At the HSE06 hybrid DFT level, orthorhombic CaMg2GaN3 in Imm2 shows a computed least direct gap of 2.50 eV. According to r2SCAN meta-GGA, SrTl2Bi in P4/mmm has a volume of 32.1 Å³ per atom. According to r2SCAN meta-GGA, orthorhombic InSiP2N5 in P212121 has a density of 4.32 g/cm³ and a cohesive energy of 4.71 eV/atom. According to Boltzmann equation in PET-OMAD (on a structure that the potential relaxed and DFT didn't), tetragonal magnesium germanium diarsenide in I-42d (temperature: 300) has a free path beyond which half of the heat is carried at 300 K by the Boltzmann equation in a learned potential of 75.4 nm. According to optB86b-vdW, orthorhombic Tl4Hg3F4 in Pmm2 has a computed band gap of 0.79 eV. At the HSE06+D3 level, Na3SF in Pm-3m shows a volume of 15.8 Å³ per atom. According to r2SCAN meta-GGA, Rh2CuH2 in I4/mmm has a density of 10.22 g/cm³, a cohesive energy of 3.84 eV/atom and a states at Fermi level of 0.674 per eV per atom. At the r2SCAN meta-GGA level, monoclinic BaI2·2H2O in C2/c shows a density of 4.18 g/cm³, an energy above competing phases of -6 meV/atom and a cohesive energy of 3.60 eV/atom. As measured, it has a density of 4.205 g/cm³. According to HSE06 hybrid DFT, cubic TaPtAl in F-43m has a computed band gap of 1.20 eV. At the r2SCAN+rVV10 level, Rb2PtSe2 in Immm shows a static permittivity of 8.2. At the r2SCAN+rVV10, from the Fermi surface level, Pr2Rh2Cd in P4/mbm shows a mean plasma frequency of 2.80 eV. At the r2SCAN meta-GGA level, tetragonal TiMo2Sn in I4/mmm shows a largest atomic moment of 0.44 μB, a magnetisation of 0.00 T, a size of the spin polarisation at Fermi level of 0.0 % and a lead of parallel spins over the best other order of -11 meV per magnetic atom. At the r2SCAN+rVV10 level, tetragonal VBO4 in I-4 shows a net moment of 0.00 μB per atom. At the r2SCAN meta-GGA level, monoclinic magnesium metaborate in P21/c shows a volume of 7.9 Å³ per atom. At the r2SCAN meta-GGA level, orthorhombic lutetium monosilicide in Cmcm shows a volume of 19.8 Å³ per atom. According to r2SCAN meta-GGA, cubic tungsten(II) oxide in Pm-3m has a volume of 11.6 Å³ per atom.